an ordered Sn0.5Ge0.5(0001) slab (R-3m) (7.1 Å layer with hydrogen surface passivation) was studied in PBE, where its conduction band minimum below the vacuum level equals 4.5 eV. A neutral Al vacancy (site 3 of 3) in Al2O3 (R-3) (40-atom cell) was studied in r2SCAN+rVV10, where its total spin moment ms of the cell equals 3 μB and its highest spin magnetic moment among all atomic sites equals 0.510 μB. Neutral interstitial Ga (Ga_i) in Ga4Al2P5N (C2) (36-atom simulation cell, with respect to the elemental phases) was studied in PBEsol, where its defect formation energy equals 2.7 eV. Within PBEsol, an ordered Hf0.5Ti0.5Si2(110) slab (F222) (thickness t = 6.4 Å) is found to have a work function of 4.1 eV. Within PBEsol, C substituting for N (site 3 of 4) in GaIn3N4 (P3m1) (25% C) (remark: doubtful) is found to have a total spin moment ms of the cell of 0.193 μB and a highest spin magnetic moment among all atomic sites of 0.109 μB. Within r2SCAN, Al incorporated on the Sn sublattice (Al_Sn) (next to 3 Ge and 1 Si) in Sn2SiGe3 (P3m1) (on 1 of 8 sublattice sites) is found to have a density of states within about 0.4 eV of the Fermi energy of 0.139 states/eV per atom. Within GLLB-SC, a freestanding sheet of ordered Sn0.5Ge0.5Se (P21/m) (1 layer thick) is found to have a calculated min. direct gap of 1.755 eV. A (100) thin film of VO2 (film thickness ~11 Å) was studied in LDA, where its total magnetic moment per atom equals 0.3 μB/atom.